Simulation summary

* AlB2Co2 (space group #127): r²SCAN principal EFG component V_zz at the Co site 6.09 ×10²¹ V/m², EFG asymmetry parameter η at the Co site 0.64, modulus of the cobalt nuclear quadrupole coupling e²Qq/h 61.9 MHz, highest NQR transition frequency for Co 12.7 MHz, principal EFG component V_zz at the Al site 0.27 ×10²¹ V/m², EFG asymmetry parameter η at the Al site 0.73
* pyrochlore Dy2O7Ru2: r²SCAN principal EFG component V_zz at the Ru site -15.6 ×10²¹ V/m², EFG asymmetry parameter η at the Ru site 0.04, modulus of the ruthenium nuclear quadrupole coupling e²Qq/h 174 MHz, highest NQR transition frequency for Ru 52.1 MHz